Calculated properties

Formula & System & Method & Remark & Result \\
\hline
GaAs (F-43m) at a substitutional Ca doping level of 6.9×10²⁰ cm⁻³ (Ga-site dopant fraction x = 3.12%) & neutral dopants in a periodic supercell, undoped r2SCAN lattice parameters, without SOC & TASK on r²SCAN geometries & not checked against measurements & shift on doping of the lowest level into which the valence band edge splits -0.581 eV; spectral weight of the lowest level into which the valence band edge splits 7 %; shift on doping of the second-lowest level into which the valence band edge splits 0.068 eV; spectral weight of the second-lowest level into which the valence band edge splits 91 % \\
cubic BN (F-43m) with a 3.12% Cd fraction on the B sublattice (2.7×10²¹ cm⁻³) & neutral dopants in a periodic supercell, undoped r2SCAN lattice parameters, without SOC & LAK on r²SCAN geometries & not checked against measurements; the valence band edge is ill-defined & shift on doping of the lowest level into which the valence band edge splits (majority spin) -0.533 eV; spectral weight of the lowest level into which the valence band edge splits (majority spin) 56 %; shift on doping of the second-lowest level into which the valence band edge splits (majority spin) 0.628 eV; spectral weight of the second-lowest level into which the valence band edge splits (majority spin) 37 % \\